DFT results

Compound & Space group & System & Theory & Result & measured \\
\hline
Ba$_2$PdPt$_2$B$_2$ & Cmcm & - & r²SCAN & cell volume per atom 18.7 Å3/atom & - \\
MnSbO$_2$F$_4$ & P1 & - & r²SCAN+U & maximum on-site magnetic moment 3.25 μ_B; magnetization 0.00 T; FM stabilisation energy against the most favourable competing order -4 meV per magnetic atom & - \\
Cs$_2$KPbF$_6$ & Fm$\bar{3}$m & - & r²SCAN & incompressibility 33 GPa & - \\
Rb$_3$P & P6$_3$/mmc & - & GGA-PBE & net magnetization 0.00 μB/atom & - \\
PtBiSb & Pca2$_1$ & - & r²SCAN+rVV10 & net magnetization 0.00 μB/atom & - \\
Cs$_2$CuInCl$_6$ & P6$_3$mc & - & r²SCAN+rVV10 & cell volume per atom 26.9 Å3/atom & - \\
RuCuAl$_2$ & Fm$\bar{3}$m & - & r²SCAN & formation energy from the elements -0.48 eV per atom & - \\
Li$_2$CuSi & F$\bar{4}$3m & - & r²SCAN & cell volume per atom 12.2 Å3/atom & - \\
MoNiAs$_2$ & P6$_3$/mmc & no spin & r²SCAN & density 8.34 g/cm³; energy of cohesion 4.32 eV per atom; electronic density of states at the Fermi level N(E$_F$) 0.324 per eV per atom & - \\
Gd$_2$LuPd$_2$ & R$\bar{3}$ & - & r²SCAN & maximum on-site magnetic moment 7.18 μ_B; magnetization 0.00 T; spin polarization ratio at the Fermi energy (absolute value) 0.0 %; FM stabilisation energy against the most favourable competing order -15 meV per magnetic atom & - \\
NaTlHg$_2$F$_6$ & Pmc2$_1$ & - & r²SCAN+rVV10 & density 7.95 g/cm³; energy of cohesion 2.97 eV per atom & - \\
YNiBC & P4/nmm & - & r²SCAN & net magnetization 0.00 μB/atom & - \\
K2TcF6 & P-3m1 & - & r²SCAN+rVV10 & density 3.74 g/cm³; decomposition energy (negative if stable) -156 meV per atom; energy of cohesion 4.43 eV per atom & - \\
NaFeCuAs2 & I-4m2 & - & r²SCAN & net magnetization 0.00 μB/atom & - \\
Sr2TeI2 & P-3m1 & - & HSE06 & theoretical smallest direct band-gap energy E$_g$,dir 4.06 eV & - \\
ScCrS3 & Pnma & - & r²SCAN & spin polarisation of the current along its most favourable direction 0.0 %; maximum altermagnetic spin splitting 0.00 eV; average altermagnetic spin splitting 0.000 eV; energy gain of the most stable altermagnetic configuration over the lowest non-altermagnetic one -2.3 meV per magnetic atom & - \\
PbLuCuSe3 & Cmcm & - & HSE06 & cell volume per atom 23.7 Å3/atom & - \\
Er$_2$Mg$_3$Sb$_4$ & P$\bar{3}$m1 & - & r²SCAN & formation energy from the elements -0.82 eV per atom & - \\
CsPaF6 & P-31c & - & r²SCAN & formation energy from the elements -3.83 eV per atom & - \\
Li3PO2F4 & P-421m & - & HSE06 & cell volume per atom 12.4 Å3/atom & - \\
VF$_5$ & C222$_1$ & - & r²SCAN+U & formation energy from the elements -2.78 eV per atom & VF5 (orthorhombic, Pnma): formation enthalpy = -1481 kJ/mol \\
Rb$_2$Pb$_2$O$_3$ & I2$_1$3 & - & DD-r²SCANH with spin-orbit coupling & DD-r2SCANH minimum direct gap minus fundamental gap 0.01 eV & - \\
Ba$_3$MgPa$_2$O$_9$ & Cm & - & r²SCAN & theoretical smallest direct band-gap energy E$_g$,dir 3.63 eV & - \\
Y6FeTe2 & P-62m & - & GGA-PBEsol & density 6.11 g/cm³; electronic density of states at the Fermi level N(E$_F$) 0.94 per eV per atom & - \\
NiNb2O6 & P42/mnm & - & r²SCAN+U & maximum on-site magnetic moment 1.70 μ_B; magnetization 0.00 T; FM stabilisation energy against the most favourable competing order -4 meV per magnetic atom & - \\
LiAgAl$_2$S$_4$ & I$\bar{4}$ & - & GGA-PBE & formation energy from the elements -1.03 eV per atom & - \\
(PH$_4$)(PF$_3$)$_2$(PO$_2$F$_2$) & P2 & - & r²SCAN+rVV10 & density 1.92 g/cm³; decomposition energy (negative if stable) 80 meV per atom; energy of cohesion 3.85 eV per atom & - \\
BaMg$_2$P$_2$ & P$\bar{3}$m1 & - & LAK & formation energy from the elements -1.09 eV per atom & - \\
Sc$_2$Pb & P4/nmm & - & BEEF-vdW & formation energy from the elements -0.33 eV per atom & - \\
AgF$_2$ & I4/mcm & - & DD-r²SCANH with spin-orbit coupling & DD-r2SCANH minimum direct gap minus fundamental gap 0.00 eV & - \\
Sr$_2$VSi$_2$O$_8$ & P4bm & - & r²SCAN+U & formation energy from the elements -3.15 eV per atom & - \\
Fe$_2$CoNi & Fm$\bar{3}$m & - & r²SCAN & decomposition energy (negative if stable) 90 meV per atom; electronic density of states at the Fermi level N(E$_F$) 1.29 per eV per atom & - \\